Simulation summary

compound  case  theory  remark  result
a Si dangling bond (backed by three O) near the interface of SiO2 on Si(001) (model 2)  2.6 Å into the amorphous SiO2 from interface 1, total charge 0, reaction: Si-F + H2O → Si-OH + HF  r²SCAN + transition-state theory with a kT/h prefactor  one path at one site in one model; not checked against measurements  base-10 logarithm of the zero-point-corrected forward rate in s⁻¹ at 125 °C -5.0; base-10 logarithm of the zero-point-corrected forward rate in s⁻¹ at 400 °C 2.6; log10 k_−1 (k_−1 in s⁻¹, reverse step, ZPE-corrected) at 125 °C 4.0; log10 k_−1 (k_−1 in s⁻¹, reverse step, ZPE-corrected) at 400 °C 7.8
SiO2 on fully strained Si0.5Ge0.5(001) (a∥ = a_Si)  Si dangling bond (backed by two Si and one Ge, a centre of the Pb family) near the interface, 0.9 Å into the Si0.5Ge0.5 from interface 1, total charge 0, reaction: Si• + HF → Si-F + H  r²SCAN + transition-state theory with a kT/h prefactor  one path at one site in one model; the released atom ends up bonded, not free; an end point may not be fully relaxed; more than one step, with one saddle converged; not checked against measurements  base-10 logarithm of the zero-point-corrected forward rate in s⁻¹ at 125 °C -1.3; base-10 logarithm of the zero-point-corrected forward rate in s⁻¹ at 400 °C 4.8